Within harmonic transition-state theory on rev-vdW-DF2, the step in which adsorbed CH3CNC and adsorbed O react to give adsorbed CH2CNC and adsorbed OH on Ru(0001) (remark: this method missed its lab check on barriers) is found to have a log10 of the forward rate coefficient in s⁻¹ per surface site at 200 °C, for unit coverages of the reactants of -0.9, a log10 of the forward rate coefficient in s⁻¹ per surface site at 300 °C, for unit coverages of the reactants of 1.5, a log10 of the forward rate coefficient in s⁻¹ per surface site at 400 °C, for unit coverages of the reactants of 3.1 and a 300 °C reverse rate constant per site at unit coverages, log10(k/s⁻¹) of 5.7.
Within harmonic transition-state theory on RPBE//rev-vdW-DF2, AlH3Br* → AlH2Br* + H* on Mo(110) (remark: a bond is so stretched that an adsorbate may be little more than its pieces) is found to have a log10(k1/s⁻¹), forward step, T = 200 °C of 12.4, a log10(k1/s⁻¹), forward step, T = 300 °C of 12.5 and a log10(k1/s⁻¹), forward step, T = 400 °C of 12.6.